- ordered PbZr₀.₅Ti₀.₅O₃ in I4mm, No. 107, missing oxygen atom: the study of a defect in HSE06 (with r2SCAN's lattice and size correction) HSE06 energy separation between the deepest anion vacancy level and the nearer band edge 0.52 eV, EC − ED (HSE06) 0.52 eV
- titanium(IV) sulfide (TiS₂) in R-3m, No. 166, missing sulfur atom: a hydrogen-like model (on r2SCAN+rVV10's band mass) (remark: a hydrogen-like estimate) HSE06 energy separation between the deepest anion vacancy level and the nearer band edge 0.02 eV, EC − ED (HSE06) 0.00 eV
- R-niobia, missing oxygen atom: the study of a defect in HSE06 (with r2SCAN's lattice and size correction) HSE06 energy separation between the deepest anion vacancy level and the nearer band edge 0.39 eV